TASK on r2SCAN geometries run on Pmc21 MgZnO2 doped with 1.3×10^21 cm^-3 In on Zn sites (6.25% substitution), non-SOC calculation, ordered alloy host at its undoped r2SCAN lattice constants, periodic neutral impurity array (remark: the same calculation in HSE06 missed its lab check; the mass is rough, as the band is strongly mixed) finished: m*_opt (electrons) = 0.537 m_e, unscreened plasma energy ħω_p = 1.84 eV
r2SCAN on r2SCAN+rVV10 geometries run on γ-InSe (R3m) with Cl on 6.25% of the Se sites (1.1×10²¹ cm⁻³), bulk layered crystal, periodic array of neutral dopants, site beside 3 In (in its layer's upper half, along z), at the undoped r2SCAN+rVV10 lattice, no spin-orbit coupling (remark: the same calculation in HSE06 missed its lab check; the band is ill-defined at some k-points; the sampled k-points may miss some valleys) finished: m*_opt (electrons) = 0.425 m_e, unscreened plasma energy ħω_p = 1.86 eV
r²SCAN run on Pmc21 MgZnO2 doped with 1.3×10^21 cm^-3 In on Mg sites (6.25% substitution), non-SOC calculation, ordered alloy host at its undoped r2SCAN lattice constants, periodic neutral impurity array (remark: the same calculation in HSE06 missed its lab check) finished: m*_opt (electrons) = 0.547 m_e, unscreened plasma energy ħω_p = 1.83 eV
LAK on r2SCAN geometries run on Se-doped GaSb (F-43m, 6.25% of Sb sites substituted, 1.1×10²¹ cm⁻³), non-SOC calculation, ordered array of charge-neutral dopants, undoped r2SCAN+rVV10 cell parameters (remark: the same calculation in HSE06 missed its lab check; the mass is rough, as the band is strongly mixed; the sampled k-points may miss some valleys) finished: m*_opt (electrons) = 0.229 m_e, unscreened plasma energy ħω_p = 2.57 eV
LAK on r2SCAN+rVV10 geometries run on 2H-phase WSe2 (P63/mmc) with 1% Br-for-Se substitution (dopant concentration 3.2×10²⁰ cm⁻³), bulk layered host at its undoped r2SCAN+rVV10 lattice constants, regularly spaced neutral dopants, without spin-orbit effects (remark: the same calculation in HSE06 missed its lab check) finished: m*_opt (electrons) = 0.647 m_e, unscreened plasma energy ħω_p = 0.829 eV
r2SCAN on r2SCAN+rVV10 geometries run on HfS2 (P-3m1) with 1.04% Br substitution for S (3.1×10²⁰ cm⁻³), bulk layered host at its undoped r2SCAN+rVV10 lattice constants, regularly spaced neutral dopants, without spin-orbit effects (remark: the same calculation in HSE06 missed its lab check) finished: m*_opt (electrons) = 0.688 m_e, unscreened plasma energy ħω_p = 0.789 eV
r²SCAN run on heavily Ge-doped ZnO (P6₃mc) at a doping level of 8.8×10²⁰ cm⁻³ (2.08% of Zn replaced), regular array of uncharged dopant atoms, r2SCAN-optimized cell of the undoped host, site point group 3m, spin-orbit effects omitted (remark: the same calculation in HSE06 missed its lab check) finished: m*_opt (electrons) = 0.528 m_e, unscreened plasma energy ħω_p = 2.15 eV